First-principles data

We ran HSE06 hybrid DFT on the Au(Si)–In(Si) center in c-Si (charge state +1, total spin 1/2, point group approx. Cs) and found that its total spin population on the Au atoms is 0.14 electrons, its total spin population on the In atoms is 0.01 electrons and its total spin population on the Si atoms is 0.85 electrons.